First-principles data

With a test of r²SCAN's magnetic order (no splitting calculated), we obtain for PdFeCa₂O₆ in P2₁/c (remark: not an altermagnet) a mean altermagnetic splitting in HSE06 of 0.000 eV.
Calculations on SrLaZnRuO6 in P21 with HSE06 yield a mean altermagnetic splitting in HSE06 of 0.022 eV.
Calculations on beta-FeBiO₃ with HSE06 yield a mean altermagnetic splitting in HSE06 of 0.038 eV.
Calculations on V₄SiTe₄S₄ in F4̄3m with a test of r²SCAN's magnetic order (no splitting calculated) (remark: not an altermagnet, but too close in energy to one to be ranked) yield a mean altermagnetic splitting in HSE06 of 0.000 eV.
With a test of r²SCAN+U's magnetic order (no splitting calculated), we obtain for Ni₃P₃O₁₁ in P2₁/c (remark: not an altermagnet) a mean altermagnetic splitting in HSE06 of 0.000 eV.
Calculations on pyroxmangite (MnSiO₃) with a test of r²SCAN+U's magnetic order (no splitting calculated) (remark: not an altermagnet) yield a mean altermagnetic splitting in HSE06 of 0.000 eV.
Calculations on CrGeO₄ in I4₁md with a test of r²SCAN+U's magnetic order (no splitting calculated) (remark: not an altermagnet) yield a mean altermagnetic splitting in HSE06 of 0.000 eV.
Calculations on CrBi₁₄O₂₄ in P1 with a test of r²SCAN's magnetic order (no splitting calculated) (remark: not an altermagnet) yield a mean altermagnetic splitting in HSE06 of 0.000 eV.
With a study of an altermagnet's splitting in HSE06 (with r²SCAN's k-mesh correction), we obtain for GdBiO3 in Pnma (remark: from a coarse k-mesh) a mean altermagnetic splitting in HSE06 of 0.004 eV.